First-principles data

the reaction HCOOH* → HCOO* + H* on Mo(110) precovered with 2.7 CH2CHCH2 per nm², 1.12 nm² cell by harmonic transition-state theory on optB88-vdW//rev-vdW-DF2 (remark: the same calculation in rev-vdW-DF2 missed its lab check on clean surfaces' barriers; the barrier may be too high, as the path starts above the reactants' lowest state; any barrier to entering the layer is left out) => log10 of the reactive uptake coefficient at 300 °C, excluding site blocking by the layer 0.0
bond cleavage in CH3OH* yielding CH2OH* and H* on the (0001) facet of Ru after preadsorption of 1.3 C5H4Et per nm², surface cell area 1.59 nm² by harmonic transition-state theory on r2SCAN+rVV10//rev-vdW-DF2 (remark: the same calculation in rev-vdW-DF2 missed its lab check on clean surfaces' barriers; any barrier to entering the layer is left out) => log10 of the reactive uptake coefficient at 300 °C, excluding site blocking by the layer -2.7